According to HISS, the Pd4NiIn5 (101) surface (P4/mmm, No. 123) (t_film = 12.6 Å) has a calculated band gap of 0.00 eV.

At the CAM-B3LYP level, a neutral selenium vacancy (3-fold site) in Ga2Se3 (I41md, No. 109) (40 atoms per supercell) shows a calculated widest gap near the Fermi level of 5.098 eV and a calculated gap between filled and empty levels of 5.098 eV. When undoped Ga2Se3 (β, Cc) is measured, the band gap is 2.04 eV (77 K, indirect, electroabsorption).

At the DFT-r2SCAN level, the Sc4Ru3Ga (10-10) surface (R-3m, No. 166) (t_film = 6.5 Å) shows a work function of 3.51 eV.

At the DFT-PBEsol level, a neutral francium vacancy in Fr2LiInCl6 (Fm-3m, No. 225) (30 atoms per supercell) (remark: doubtful) shows a net spin moment of the cell of 0.378 μB and a largest spin moment on one atom of 0.052 μB.

According to r2SCAN+SOC, the In10Sn4Bi (100) surface (I4/m, No. 87) (t_film = 11.2 Å) has a work function of 4.15 eV.

At the DFT-PBEsol level, Pd3As2 (Ibam, No. 72) shows a volume of 16.3 Å³ per atom.

According to rev-vdW-DF2, TaNbSe8ICl (P1) has a volume of 25.5 Å³ per atom.

According to PBEsol+DMFT, a (110)-oriented slab of PdNi4 (~8 Å slab cut parallel to {210} of the cubic parent structure, with Pt occupying the outermost Ni sites) has a largest lasting moment of a d shell in the paramagnet of 0.523 μB, a largest instantaneous moment of a d shell of 1.069 μB and a mass enhancement of the quasiparticles of 2.174.

At the HSE12s level, Rb2LiTiCl6 (P-3m1) shows an electron effective mass of 3.68 electron masses.

At the DFT-PBEsol level, a (001) film of HfZrCuSi4 (about 7 Å thick (on the ordered crystal's own axes), with Zn for the outermost Cu) shows a work function of 4.42 eV.

At the vdW-DF-C09 level, SrTa3O6 (R3m, No. 160) shows a density of states within about 0.4 eV of the Fermi level of 0.411 states/eV per atom.

According to DFT (LDA), a neutral copper vacancy in CaCuBN (P4/nmm, No. 129) (32 atoms per supercell) has a density of states within about 0.4 eV of the Fermi level of 0.277 states/eV per atom.